MoPd8 (I4/mmm), (110) surface, 17.4 Å film; r2SCAN; surface energy per unit area 1.58 J/m²
VIr2Al8 (Immm, orthorhombic), Si_Al center (next to 7 Al, 3 Ir and 1 V), 1 in every 32 substituted; SevenNet-l3i5 (machine-learned potential); substitution energy E_sub 0.36 eV
ordered GaSe0.75S0.25 (Cm, monoclinic); LDA; mean atomic volume 22.9 Å³/atom
In2AlAs3 (C222_1, orthorhombic), (110) surface plane, t_film = 16.9 Å; rMS-RPBEl; calculated lowest direct bandgap 1.084 eV
Ba2Pt3PdGa4 (C222, orthorhombic), Sn_Ga center (site 3 of 3), 1 in every 12 substituted; PBEsol; substitution energy E_sub 0.04 eV
WCuAl (P3_112, trigonal); EAM (force field); B_0 123 GPa
zinc-blende GaN, Ag_Ga center, 1 in every 16 substituted; LDA (remark: doubtful: it includes the strain energy of another functional's geometry); substitution energy E_sub 5.83 eV
Al2BP2As (P3m1, trigonal), Sb_As center (next to 4 Al), 1 in every 8 substituted; PBEsol; substitution energy E_sub 1.51 eV